According to DFT-LDA, Ta3Mn [No. 65] (fixed W3Mn cell) has a mean density of states in a window of roughly ±0.2 eV centred on EF of 0.892 states/eV per atom and a mean carrier speed at the Fermi energy of 4.221 10⁵ m/s.

According to AM05, CaV2Ga4 [No. 139] has a mean density of states in a window of roughly ±0.2 eV centred on EF of 0.717 states/eV per atom.

At the PBEsol+SOC level, HfV3P2 [No. 107] shows a mean density of states in a window of roughly ±0.2 eV centred on EF of 0.813 states/eV per atom.

At the DFT (PBEsol) level, SrMgYWO6 [No. 8] (fixed CaMgYWO6 cell) shows a mean density of states in a window of roughly ±0.2 eV centred on EF of 0.513 states/eV per atom.

At the r2SCAN+SOC level, Ti3Co2Cu [No. 123] shows a mean density of states in a window of roughly ±0.2 eV centred on EF of 0.652 states/eV per atom, a largest local magnetic moment (spin contribution) of 1.463 μB and a maximum absolute local orbital moment of 0.043 μB.

At the HSEsol level, SnGeSi [P-3m1] (+4.5% biaxial strain in the (0001) plane) shows a mean density of states in a window of roughly ±0.2 eV centred on EF of 0.038 states/eV per atom.

At the HSE12s+SOC level, AgCu3Al4 [No. 65] shows a mean density of states in a window of roughly ±0.2 eV centred on EF of 0.222 states/eV per atom.

At the r2SCAN meta-GGA level, PdAlO2 [No. 166] shows a mean density of states in a window of roughly ±0.2 eV centred on EF of 0.110 states/eV per atom.

According to M06-SX, Hf2RhAl3 [R-3m] has a mean density of states in a window of roughly ±0.2 eV centred on EF of 0.396 states/eV per atom.

At the HISS level, face-centered tetragonal In (-2% [001] uniaxial strain) shows a mean density of states in a window of roughly ±0.2 eV centred on EF of 0.376 states/eV per atom and a mean carrier speed at the Fermi energy of 17.67 10⁵ m/s.

According to DFT (PBEsol), Pt3Au [No. 65] has a mean density of states in a window of roughly ±0.2 eV centred on EF of 1.202 states/eV per atom, an orientationally averaged unscreened plasma frequency of 7.096 eV and an orientation-averaged ρλ product of 5.586 10⁻¹⁶ Ω m².

According to LDA (VWN), A15 V3Ge has a mean density of states in a window of roughly ±0.2 eV centred on EF of 1.581 states/eV per atom.

According to DFT (PBEsol), HfZr2Au [P4/mmm] has a mean density of states in a window of roughly ±0.2 eV centred on EF of 0.767 states/eV per atom, a mean carrier speed at the Fermi energy of 2.660 10⁵ m/s, a VRH shear modulus G of 50.42 GPa, an E_VRH of 133.3 GPa, an elastic stiffness constant C11 of 196.2 GPa and an elastic stiffness constant C12 of 66.24 GPa.

At the r2SCAN meta-GGA level, Sc2Rh4Cu2B [No. 139] shows a mean density of states in a window of roughly ±0.2 eV centred on EF of 0.252 states/eV per atom.

At the DFT (PBEsol) level, Ga3AlP3N [Pmm2] shows a mean density of states in a window of roughly ±0.2 eV centred on EF of 0.016 states/eV per atom.

At the rev-vdW-DF2 level, SrSn4 [I4/mmm] shows a mean density of states in a window of roughly ±0.2 eV centred on EF of 0.473 states/eV per atom.

At the DFT (PBEsol) level, Co4Si [I4/m] (-1.5% uniaxial strain along [001], other dimensions held) shows a mean density of states in a window of roughly ±0.2 eV centred on EF of 1.324 states/eV per atom, a spin polarisation near the Fermi level of -38.97 %, a largest local magnetic moment (spin contribution) of 1.037 μB, a strain energy per atom of 2.376 meV atom⁻¹ and a uniaxial tensile stress (negative in compression) of -5.078 GPa.

At the rSCAN level, YZrZn4 [F-43m] (on the lattice of YZrAl4) shows a mean density of states in a window of roughly ±0.2 eV centred on EF of 1.198 states/eV per atom.

At the DFT-LDA level, Zr4P2Se3S [No. 6] (uniaxial strain ∥ [100]: -2.25%, transverse dimensions constant) (remark: doubtful) shows a mean density of states in a window of roughly ±0.2 eV centred on EF of 0.360 states/eV per atom.

At the DFT (PBEsol) level, TiRhCu2 [No. 139] shows a mean density of states in a window of roughly ±0.2 eV centred on EF of 0.405 states/eV per atom, a mean carrier speed at the Fermi energy of 4.019 10⁵ m/s, a VRH shear modulus G of 68.41 GPa, an E_VRH of 183.6 GPa, an elastic stiffness constant C11 of 262.3 GPa and an elastic stiffness constant C12 of 191.1 GPa.

At the r2SCAN meta-GGA level, PdAuAgIn2 [No. 156] shows a mean density of states in a window of roughly ±0.2 eV centred on EF of 0.374 states/eV per atom.

According to r2SCAN meta-GGA, RhAl2In [I-4m2] has a mean density of states in a window of roughly ±0.2 eV centred on EF of 0.530 states/eV per atom, a mean carrier speed at the Fermi energy of 4.011 10⁵ m/s, an orientationally averaged unscreened plasma frequency of 4.727 eV, a ħω_p,ab of 5.012 eV, a c-axis Drude plasma frequency of 4.098 eV and an orientation-averaged ρλ product of 12.91 10⁻¹⁶ Ω m².

At the r2SCAN meta-GGA level, Cu7Al [No. 187] (remark: doubtful) shows a mean density of states in a window of roughly ±0.2 eV centred on EF of 0.225 states/eV per atom.

At the LAK level, FeB-type TiSi [Pnma] (+1% biaxial strain in the (001) plane, other dimensions held) shows a mean density of states in a window of roughly ±0.2 eV centred on EF of 0.274 states/eV per atom.